Computed values

## rhombohedral Li4TaNb3O12 (space group R3), neutral niobium-site vacancy, Wyckoff 3a, (x, y, z) = (0, 0, 0.86), Nb-rich chemical potentials
r2SCAN results
defect formation enthalpy ΔH_f: 14.0 eV

## Mg3Nb2O8 (space group Cmce), neutral Mg vacancy, site 8e at 0.25 0.13 0.25, Mg-rich
r2SCAN results
defect formation enthalpy ΔH_f: 9.8 eV

## cubic Ca3Ag8 (space group Im-3m), neutral silver-site vacancy, Wyck. 24h, x/a = 0, y/b = 0.34, z/c = 0.34, Ag-rich chemical potentials
r2SCAN results
defect formation enthalpy ΔH_f: 0.8 eV

## monoclinic aluminum tantalate (space group C2/m), neutral tantalum-site vacancy, under tantalum-rich conditions
r2SCAN results
defect formation enthalpy ΔH_f: 15.5 eV

## orthorhombic YCr6Ge6 (space group Amm2), neutral chromium-site vacancy, 4c site (0.25, 0, 0.48), under Cr-rich conditions
r2SCAN results
defect formation enthalpy ΔH_f: 0.6 eV

## Ni3Sb (space group Pmmn), neutral Ni vacancy, site 2a at 0.25 0.25 0.18, Ni-rich
r2SCAN results
defect formation enthalpy ΔH_f: 0.2 eV

## CaZnSn (space group P63mc), neutral Zn vacancy, Zn-rich
r2SCAN results
defect formation enthalpy ΔH_f: 0.8 eV

## tetragonal TiTaN2 (space group P4/mmm), neutral tantalum-site vacancy, under tantalum-rich conditions
r2SCAN results
remark: Another defect let the crystal relax to a form that is 3 meV per atom lower, so the crystal may be unstable, though in a metal so small a gain may come from the sampling of k-points
defect formation enthalpy ΔH_f: -0.4 eV

## Rb2Se2O7 (space group C2/c), neutral O vacancy, site 8f at 0.17 0.48 0.93, O-rich
r2SCAN results
defect formation enthalpy ΔH_f: 0.6 eV

## orthorhombic dimolybdenum nitride (space group Pmmn), neutral molybdenum-site vacancy, Wyckoff 2a, (x, y, z) = (0.25, 0.25, 0.66), Mo-rich chemical potentials
r2SCAN results
defect formation enthalpy ΔH_f: 1.4 eV

## cubic neodymium zirconate (space group Fd-3m), neutral oxygen-site vacancy, Wyckoff site 48f, x = 0.42, y = 0.12, z = 0.12, O-rich chemical potential
r2SCAN results
defect formation enthalpy ΔH_f: 6.2 eV

## LuTa7O19 (space group P-6c2), neutral Ta vacancy, site 12l at 0.03 0.33 0.16, Ta-rich
r2SCAN results
defect formation enthalpy ΔH_f: 15.0 eV

## 1T-titanium diselenide, neutral titanium-site vacancy, under titanium-rich conditions
r2SCAN+rVV10 results
defect formation enthalpy ΔH_f: 5.7 eV

## tetragonal Ti4O5 (space group I4/m), neutral oxygen-site vacancy, Wyck. 8h, x/a = 0.19, y/b = 0.59, z/c = 0, O-rich chemical potentials
r2SCAN+U results
defect formation enthalpy ΔH_f: 6.2 eV

## rhombohedral Ba3SrBiO6 (space group R-3), neutral oxygen-site vacancy, Wyckoff site 18f, x = 0.02, y = 0.19, z = 0.38, O-rich chemical potential
r2SCAN results
defect formation enthalpy ΔH_f: 2.7 eV

## Cu11V6O26 (space group P-1), neutral O vacancy, site 2i at 0.27 0.6 0.28, O-rich
r2SCAN results
defect formation enthalpy ΔH_f: 2.1 eV

## hexagonal LaRu3Si2 (space group P6/mmm), neutral lanthanum-site vacancy, under lanthanum-rich conditions
r2SCAN results
defect formation enthalpy ΔH_f: 4.7 eV

## orthorhombic stannous sulfate (space group Pnma), neutral oxygen-site vacancy, 4c site (0.42, 0.25, 0.9), under O-rich conditions
r2SCAN+rVV10 results
defect formation enthalpy ΔH_f: 2.7 eV

## C40 tungsten disilicide, neutral tungsten-site vacancy, under tungsten-rich conditions
r2SCAN results
defect formation enthalpy ΔH_f: 1.8 eV

## Ca2V2O7 (space group P-1), neutral O vacancy, site 2i at 0.04 0.9 0.63, O-rich
r2SCAN results
defect formation enthalpy ΔH_f: 4.0 eV

## Bi4O4Se3 (space group Amm2), neutral O vacancy, site 2b at 0.5 0 0.61, O-rich
r2SCAN results
remark: Another defect let the crystal relax to a form that is 5 meV per atom lower, so the crystal is unstable at 0 K, and these numbers are for the undistorted form
defect formation enthalpy ΔH_f: 3.4 eV

## wolframite-type ScTaO4 (space group P2/c), neutral Sc vacancy, Sc-rich
r2SCAN results
defect formation enthalpy ΔH_f: 14.5 eV

## tetragonal Sr2Cu2ZnO2S2 (space group I4/mmm), neutral copper-site vacancy, under copper-rich conditions
r2SCAN results
defect formation enthalpy ΔH_f: -0.2 eV

## monoclinic PbTi3O7 (space group P21/m), neutral titanium-site vacancy, 2e site (0.69, 0.25, 0.57), under Ti-rich conditions
r2SCAN results
defect formation enthalpy ΔH_f: 12.1 eV